{"formula": "tetragonal MnCo5Ga4", "sg": "P4/mmm", "case": "(110) face", "xc": "r2SCAN", "surface formation energy [J/m2]": 1.74}
{"formula": "cubic ZrB12", "sg": "Fm-3m", "case": "(210) face", "xc": "r2SCAN+rVV10", "surface formation energy [J/m2]": 3.14}
{"formula": "monoclinic NiIr3Ge4", "sg": "Pm", "case": "(10-1) face, NM calculation", "xc": "r2SCAN", "surface formation energy [J/m2]": 1.70}
{"formula": "tetragonal Hg2GeTe4", "sg": "I-4", "case": "(100) face", "xc": "r2SCAN+rVV10", "surface formation energy [J/m2]": 0.39}
{"formula": "SC16 GaAs", "sg": "Pa-3", "case": "(100) face", "xc": "r2SCAN+rVV10", "surface formation energy [J/m2]": 0.72, "measured": "GaAs (F-43m): surface energy 0.87 J/m² ((110) face, fracture energy, fracture experiments)"}
{"formula": "cubic Ti4Hg2N", "sg": "Fd-3m", "case": "(210) face", "xc": "r2SCAN+rVV10", "surface formation energy [J/m2]": 1.75}
{"formula": "triclinic Mg8Hg3GeS12", "sg": "P1", "case": "(-314) face", "xc": "r2SCAN", "surface formation energy [J/m2]": 0.47}
{"formula": "cubic HfNb2Mo", "sg": "Fm-3m", "case": "(100) face", "xc": "r2SCAN", "surface formation energy [J/m2]": 2.31}
{"formula": "orthorhombic Nd3B2N4", "sg": "Immm", "case": "(121) face", "xc": "r2SCAN", "surface formation energy [J/m2]": 1.28}
{"formula": "orthorhombic La3Ru8B6", "sg": "Fmmm", "case": "(010) face", "xc": "PBEsol", "surface formation energy [J/m2]": 1.89}
{"formula": "monoclinic Y2Ta3Ge4", "sg": "P21/c", "case": "(001) face", "xc": "r2SCAN", "surface formation energy [J/m2]": 1.92}
{"formula": "BaCuO2", "sg": "Cmcm", "case": "(111) surface", "xc": "r2SCAN", "surface formation energy [J/m2]": 0.57}
{"formula": "monoclinic NdCu2Sn2", "sg": "C2/m", "case": "(40-1) face", "xc": "r2SCAN+rVV10", "surface formation energy [J/m2]": 0.95}
{"formula": "cubic Sm3InC", "sg": "Pm-3m", "case": "(111) face", "xc": "r2SCAN", "surface formation energy [J/m2]": 1.32}
{"formula": "Ti8Al4CN3", "sg": "P-3m1", "case": "(10-10) surface", "xc": "r2SCAN", "surface formation energy [J/m2]": 1.91}
{"formula": "hexagonal Nb5Ga4", "sg": "P63/mcm", "case": "(11-20) face", "xc": "LDA", "surface formation energy [J/m2]": 2.50}
{"formula": "tetragonal Nd2ScSi2", "sg": "P4/mbm", "case": "(211) face", "xc": "r2SCAN", "surface formation energy [J/m2]": 1.26}
{"formula": "tetragonal Sr2Zn5Si3", "sg": "P4mm", "case": "(111) face", "xc": "r2SCAN", "surface formation energy [J/m2]": 0.98}
{"formula": "Ti6Ga2O", "sg": "P-3m1", "case": "(10-10) surface", "xc": "r2SCAN", "surface formation energy [J/m2]": 1.99}
{"formula": "orthorhombic SrAg2In2", "sg": "Pnma", "case": "(112) face", "xc": "r2SCAN", "surface formation energy [J/m2]": 0.76}
{"formula": "Pd8Al", "sg": "I4/mmm", "case": "(211) surface", "xc": "r2SCAN", "surface formation energy [J/m2]": 1.73}
{"formula": "Hg3Bi4Sb2", "sg": "P-1", "case": "(001) surface", "xc": "r2SCAN+rVV10", "surface formation energy [J/m2]": 0.42}
{"formula": "monoclinic GaAl31Sb16P16", "sg": "C2", "case": "(210) face", "xc": "r2SCAN", "surface formation energy [J/m2]": 0.79}
{"formula": "Cu3Ir4O12", "sg": "Im-3", "case": "(100) surface", "xc": "r2SCAN", "surface formation energy [J/m2]": 1.36}